Simulation summary

Compound & Symmetry & Functional & Remark & Bulk modulus K [GPa] \\
\hline
Cd3Zn3Te4Se2 & Cm, No. 8 & PET-OMat-S (machine-learned potential) & - & 40 \\
Au3Sn2Ge2 & C2/m, No. 12 & PBEsol & doubtful: it relaxed to a cell whose proportions differ from the given one's by over 8% & 79 \\